First-principles data

According to PBE0-D3(BJ)/SMD//B3LYP-D4 with 12 explicit outer waters, the ligand exchange reaction [Pb(NH3)4(H2O)]²⁺ + NH3 → [Pb(NH3)5]²⁺ + H2O in water (remark: the same calculation in ωB97M-V/SMD missed its lab check; the method's mean absolute error on like measurements is 2.2 log units) has a log10 of the binding constant at 25 °C of 1.1. At the PBE0-D3(BJ)/SMD//B3LYP-D4 with no outer waters level, the ligand exchange reaction [Co(H2O)6]²⁺ + C2H3N3 → [Co(C2H3N3)(H2O)5]²⁺ + H2O in water (ligand, in any protonation state: 1,2,3-triazole) (remark: the same calculation in ωB97M-V/SMD missed its lab check; the method's mean absolute error on like measurements is 8.8 log units) shows a log10 of the binding constant at 25 °C of 1.1. According to PBE0-D3(BJ)/SMD//B3LYP-D4 with no outer waters, the aqueous equilibrium [Au(H2O)2]⁺ + NO3⁻ ⇌ [Au(NO3)(H2O)] + H2O (ligand, in any protonation state: nitrate) (remark: the same calculation in ωB97M-V/SMD missed its lab check; the method's mean absolute error on like measurements is 8.8 log units) has a log10 of the binding constant at 25 °C of 3.4. According to r2SCAN-D4/SMD//B3LYP-D4 with no outer waters, the aqueous complexation reaction [La(H2O)9]³⁺ + H3SiO4⁻ = [La(H3SiO4)(H2O)7]²⁺ + 2 H2O (ligand, in any protonation state: silicate) (remark: the same calculation in ωB97M-V/SMD missed its lab check; the method's mean absolute error on like measurements is 8.8 log units) has a log10 of the binding constant at 25 °C of 9.0. At the ωB97M-V/SMD//B3LYP-D4 with no outer waters level, the reaction of [Zn(H2O)6]²⁺ with HPO4²⁻ in water to give [Zn(HPO4)(H2O)5] and H2O (ligand, in any protonation state: phosphate) (remark: this method missed its lab check; the method's mean absolute error on like measurements is 8.1 log units) shows a log10 of the binding constant at 25 °C of 12.8 and a standard Gibbs energy of reaction at 25 °C of -72.8 kJ/mol. According to ωB97M-V/C-PCM//B3LYP-D4 with no outer waters, the aqueous equilibrium [GeCl4] + Cl⁻ + H2O ⇌ [GeCl5(H2O)]⁻ (remark: the same calculation in ωB97M-V/SMD missed its lab check) has a log10 of the binding constant at 25 °C of -1.0. At the LC-ωPBE-D3(BJ)/SMD//B3LYP-D4 with no outer waters level, the ligand exchange reaction [Cu(H2O)6]²⁺ + NH2OH → [Cu(NH2OH)(H2O)5]²⁺ + H2O in water (ligand, in any protonation state: hydroxylamine) (remark: the same calculation in ωB97M-V/SMD missed its lab check; the method's mean absolute error on like measurements is 8.8 log units) shows a log10 of the binding constant at 25 °C of 6.5. At the r2SCAN-D4/SMD//B3LYP-D4 with 12 explicit outer waters level, the aqueous equilibrium [Co(H2O)6]²⁺ + C2H3O3⁻ ⇌ [Co(C2H3O3)(H2O)4]⁺ + 2 H2O (ligand, in any protonation state: glycolate) (remark: the same calculation in ωB97M-V/SMD missed its lab check; the method's mean absolute error on like measurements is 1.9 log units) shows a log10 of the binding constant at 25 °C of 7.3.